Simulation summary

SnGe3Si6 (I-4m2)
functional: LDA
shear modulus (Hill average): 57.99 GPa
Young's modulus (Hill average): 141.2 GPa
elastic constant C11: 169.0 GPa
elastic constant C12: 26.82 GPa
elastic constant C13: 54.11 GPa